Relaxed structures from a DFT study of C at the Σ5 (001) twist grain boundary in bcc W

They can include metastable forms and reference structures, such as a clean host or a free molecule. Learned potentials proposed many of the starting structures, and made any amorphous part.

A bicrystal and its third vector (CW164), relaxed in r2SCAN:
165
Lattice="10.0212 0 0.0017 0 10.0212 -0.0008 -1.0113 -1.0001 26.5427" pbc="T T T"
W 3.915 2.633 0.412
W 0.124 4.36 0.435
W 8.918 7.654 0.423
W 5.126 9.38 0.425
W 9.521 1 0.871
W 6.602 2.071 0.865
W 7.433 4.943 0.869
W 4.51 6.009 0.87
W 1.591 7.081 0.864
W 2.423 9.956 0.867
W 7.508 -0.054 2.285
W 1.514 2.055 2.286
W 2.496 4.957 2.283
W 6.527 7.064 2.286
W 4.511 0.999 2.433
W 8.546 3.012 2.364
W 5.489 3.997 2.366
W 9.522 6.01 2.43
W 3.536 8.024 2.362
W 0.479 9.009 2.365
W 2.49 0.001 3.946
W 9.523 1.001 3.935
W 6.532 1.997 3.944
W 3.504 3.001 3.892
W 0.506 4.01 3.885
W 7.499 5.012 3.945
W 4.512 6.01 3.932
W 1.522 7.008 3.941
W 8.517 8.012 3.891
W 5.518 9.019 3.886
W 7.52 -0.01 5.495
W 4.511 1.001 5.534
W 1.501 2.01 5.502
W 8.521 3.006 5.509
W 5.509 4.007 5.509
W 2.509 5 5.493
W 9.521 6.013 5.531
W 6.513 7.02 5.5
W 3.511 8.016 5.506
W 0.5 9.02 5.507
W 2.502 0.007 7.097
W 9.523 1.004 7.091
W 6.515 1.999 7.095
W 3.508 3 7.084
W 0.503 4.007 7.073
W 7.513 5.012 7.097
W 4.514 6.01 7.081
W 1.503 7.015 7.084
W 8.518 8.015 7.084
W 5.513 9.018 7.074
W 7.526 -0.003 8.66
W 4.509 0.991 8.705
W 1.502 2.013 8.694
W 8.509 3.009 8.66
W 5.513 4.001 8.652
W 2.514 5.004 8.652
W 9.517 6.002 8.694
W 6.515 7.023 8.684
W 3.499 8.024 8.654
W 0.496 9.022 8.651
W 9.536 1.008 10.242
W 6.497 1.998 10.244
W 0.501 4.011 10.225
W 4.538 6.019 10.207
W 1.473 7.009 10.208
W 5.511 9.016 10.225
W 2.509 0.037 10.277
W 3.502 2.971 10.275
W 7.524 5.053 10.282
W 8.507 7.974 10.279
W 5.507 4.001 11.732
W 0.503 9.024 11.732
W 7.6 0.059 11.761
W 8.432 2.947 11.761
W 2.633 5.114 11.762
W 3.377 7.915 11.763
W 4.671 0.813 11.977
W 1.345 2.189 11.97
W -0.311 5.856 11.961
W 6.327 7.168 11.955
W 2.427 0.249 13.307
W 3.583 2.757 13.306
W 7.495 5.239 13.283
W 8.534 7.788 13.284
C 3.006 6.513 13.475
W -0.458 0.594 13.7
W 6.467 2.416 13.709
W 4.812 5.425 13.931
W 1.199 7.602 13.93
W 6.758 -0.439 14.145
W 9.275 3.441 14.144
W 1.813 4.631 14.144
W 4.199 8.396 14.145
W 4.845 0.641 15.496
W 1.165 2.367 15.496
W -0.145 5.655 15.518
W 6.154 7.374 15.522
W 1.954 -0.567 15.72
W 8.015 1.503 15.718
W 4.056 3.575 15.72
W 6.991 4.416 15.706
W 3.005 6.515 15.734
W 9.041 8.612 15.707
W 6.973 -0.503 17.189
W -0.002 0.519 17.207
W 3.007 1.504 17.234
W 6.013 2.486 17.209
W 9.055 3.51 17.196
W 1.963 4.51 17.184
W 5.023 5.517 17.226
W 8.017 6.515 17.228
W 0.989 7.509 17.225
W 4.044 8.518 17.193
W 2.008 -0.506 18.808
W 5.001 0.499 18.775
W 8.016 1.505 18.805
W 1.008 2.507 18.774
W 4.007 3.513 18.806
W 7.023 4.501 18.806
W -0.011 5.513 18.774
W 3.004 6.515 18.8
W 6.019 7.514 18.777
W 9.014 8.526 18.804
W 7.006 -0.496 20.356
W 0 0.5 20.355
W 3.001 1.506 20.386
W 6.013 2.502 20.355
W 9.027 3.507 20.378
W 1.997 4.517 20.35
W 5.013 5.509 20.362
W 8.012 6.517 20.382
W 1.001 7.515 20.362
W 4.016 8.515 20.373
W 4.982 0.496 21.947
W 1 2.506 21.942
W -0.029 5.508 21.946
W 3.006 6.527 21.949
W 6.011 7.517 21.943
W 2.035 -0.495 21.957
W 8.016 1.516 21.952
W 4.007 3.497 21.952
W 7.047 4.515 21.957
W 9.018 8.508 21.953
W 7.044 -0.448 23.468
W -0.033 0.452 23.463
W 6.012 2.504 23.455
W 2.033 4.562 23.462
W 4.977 5.46 23.468
W 1.002 7.515 23.46
W 2.897 1.616 23.625
W -0.895 3.397 23.622
W 7.908 6.625 23.624
W 4.112 8.408 23.618
W 2.154 -0.54 24.993
W 4.858 0.543 24.987
W 7.167 4.467 24.997
W -0.155 5.554 24.988
W 7.72 1.459 25.286
W 4.307 3.555 25.287
W 2.717 6.464 25.279
W -0.709 8.569 25.28
W 0.439 1.28 25.918
W 1.571 3.733 25.91
W 5.45 6.289 25.919
W 6.581 8.742 25.915

A bicrystal and its third vector (CW82), relaxed in r2SCAN:
83
Lattice="5.0106 -5.0106 0.0017 5.0106 5.0106 0.0003 -1.0106 -1.0017 26.57" pbc="T T T"
W 5.124 -0.637 0.431
W 3.911 2.637 0.426
W 4.512 -4.01 0.877
W 2.425 -0.066 0.876
W 6.601 2.07 0.872
W 6.527 -2.957 2.294
W 7.509 -0.054 2.29
W 3.537 -1.998 2.37
W 4.513 1 2.441
W 5.49 3.998 2.373
W 4.514 -4.009 3.94
W 5.519 -1.001 3.892
W 3.507 3.002 3.899
W 2.491 0.002 3.952
W 6.533 1.997 3.95
W 6.514 -3.001 5.51
W 3.512 -2.005 5.516
W 7.522 -0.01 5.503
W 4.512 1.001 5.54
W 5.511 4.008 5.516
W 4.515 -4.008 7.092
W 5.516 -1.003 7.079
W 2.503 0.006 7.106
W 6.516 2.001 7.096
W 3.51 3 7.093
W 6.518 -2.997 8.701
W 3.499 -1.999 8.666
W 0.501 -1.005 8.657
W 7.529 -0.006 8.666
W 4.506 0.99 8.709
W 4.538 -3.999 10.218
W 5.513 -1.003 10.224
W 6.488 1.995 10.22
W 2.514 0.039 10.299
W 3.5 2.966 10.297
W 0.501 -1.004 11.744
W 3.388 -2.107 11.777
W 7.639 0.105 11.779
W 6.316 -2.824 11.991
W 4.716 0.812 11.997
W 2.477 0.247 13.294
W 3.538 2.753 13.293
C 3.011 -3.511 13.491
W 4.8 -4.579 13.937
W 6.229 2.566 13.934
W 4.23 -1.625 14.158
W 6.801 -0.388 14.158
W 6.165 -2.633 15.543
W 4.863 0.625 15.541
W 1.984 -0.578 15.743
W 4.035 3.579 15.744
W 3.008 -3.51 15.753
W 5.02 -4.506 17.25
W 4.047 -1.51 17.227
W 6.979 -0.499 17.218
W 6.009 2.494 17.25
W 3.01 1.502 17.264
W 3.008 -3.51 18.832
W 6.022 -2.508 18.811
W 2.014 -0.512 18.839
W 5.003 0.496 18.81
W 4.009 3.511 18.838
W 5.015 -4.515 20.393
W 1.005 -2.511 20.391
W 4.019 -1.509 20.408
W 7.01 -0.498 20.386
W 3.004 1.503 20.417
W 3.008 -3.498 21.984
W 6.014 -2.508 21.979
W 2.038 -0.499 21.991
W 4.984 0.493 21.983
W 4.009 3.495 21.986
W 4.979 -4.565 23.502
W 1.004 -2.51 23.49
W 7.048 -0.45 23.501
W 4.116 -1.618 23.653
W 2.899 1.612 23.658
W 2.158 -0.543 25.028
W 4.859 0.538 25.024
W 2.711 -3.555 25.32
W 4.311 3.551 25.321
W 6.584 -1.283 25.949
W 5.45 -3.734 25.953
